Within r2SCAN+rVV10, Pb2(BF4)F3(100) surface (#2) is found to have a surface energy σ of 0.31 J/m2. Within DFT (LDA), YPb2Ge(061) surface (#63) is found to have a surface energy σ of 0.69 J/m2. BaCuGe(10-13) surface (#194) was studied in DFT (PBEsol), where its surface energy σ equals 0.69 J/m2. The (010) surface of Li2Mg2Mo3O8 (Cm) was studied in DFT (PBEsol), where its surface energy σ equals 1.93 J/m2.